DFT results

Crystal; Case; Method; Remark; Result
beta-Ga2O3; Fe interstitial (Fe_i), charge state +3, 5 unpaired electrons, free-carrier scattering neglected, defect concentration 1 × 10²⁰ cm⁻³; PBEsol (partly with r2SCAN force constants) + T-matrix and Boltzmann transport; "the same calculation in r2SCAN missed its lab check on dopants that give free carriers; the defect's scattering is probably a little low; leaves out scattering by the defect's spin or reorientation; rough, as a distortion around the defect is nearly unstable"; "mean phonon scattering rate at 1.5 THz due solely to defect-induced IFC changes 33 ns⁻¹; mean phonon scattering rate at 2 THz due solely to defect-induced IFC changes 200 ns⁻¹; mean phonon scattering rate at 3 THz due solely to defect-induced IFC changes 180 ns⁻¹; mean phonon scattering rate at 4 THz due solely to defect-induced IFC changes 160 ns⁻¹; mean phonon scattering rate at 6 THz due solely to defect-induced IFC changes 200 ns⁻¹"
c-In2O3; B-for-In substitution (B_In), In site with C2 symmetry, +2 charge state, B off-center, free-carrier scattering neglected, defect concentration 1×10²⁰ cm⁻³; HSE06 (partly with r2SCAN force constants) + T-matrix and Boltzmann transport; "the same calculation in r2SCAN missed its lab check on dopants that give free carriers; the defect's scattering is probably a little low"; "mean phonon scattering rate at 0.5 THz due solely to defect-induced IFC changes 0.13 ns⁻¹; mean phonon scattering rate at 1 THz due solely to defect-induced IFC changes 2.4 ns⁻¹; mean phonon scattering rate at 1.5 THz due solely to defect-induced IFC changes 16 ns⁻¹; mean phonon scattering rate at 2 THz due solely to defect-induced IFC changes 66 ns⁻¹; mean phonon scattering rate at 3 THz due solely to defect-induced IFC changes 140 ns⁻¹; mean phonon scattering rate at 4 THz due solely to defect-induced IFC changes 130 ns⁻¹"
alpha-GaN; As interstitial (As_i), charge state +3, free-carrier scattering neglected, defect concentration 1 × 10²⁰ cm⁻³; HSE06 (partly with r2SCAN force constants) + T-matrix and Boltzmann transport; "the same calculation in r2SCAN missed its lab check on dopants that give free carriers; the defect's scattering is probably a little low"; "mean phonon scattering rate at 1 THz due solely to defect-induced IFC changes 0.13 ns⁻¹; mean phonon scattering rate at 1.5 THz due solely to defect-induced IFC changes 0.92 ns⁻¹; mean phonon scattering rate at 2 THz due solely to defect-induced IFC changes 5.2 ns⁻¹; mean phonon scattering rate at 3 THz due solely to defect-induced IFC changes 72 ns⁻¹; mean phonon scattering rate at 4 THz due solely to defect-induced IFC changes 160 ns⁻¹; mean phonon scattering rate at 6 THz due solely to defect-induced IFC changes 160 ns⁻¹"
4H-CSi; Cu-for-Si substitution (Cu_Si), 4H, hexagonal Si site, charge state -2, 1 unpaired electron, defect concentration 1×10²⁰ cm⁻³, free-carrier scattering neglected; r2SCAN + T-matrix and Boltzmann transport; "this method missed its lab check on dopants that give free carriers; the defect's scattering is probably a little low; leaves out scattering by the defect's spin or reorientation; rough, as its electronic state depends on the k-points; sensitive to a small gap between the defect's levels"; "mean phonon scattering rate at 2 THz due solely to defect-induced IFC changes 0.76 ns⁻¹; mean phonon scattering rate at 3 THz due solely to defect-induced IFC changes 4.3 ns⁻¹; mean phonon scattering rate at 4 THz due solely to defect-induced IFC changes 17 ns⁻¹; mean phonon scattering rate at 6 THz due solely to defect-induced IFC changes 150 ns⁻¹; mean phonon scattering rate at 8 THz due solely to defect-induced IFC changes 180 ns⁻¹; mean phonon scattering rate at 12 THz due solely to defect-induced IFC changes 110 ns⁻¹"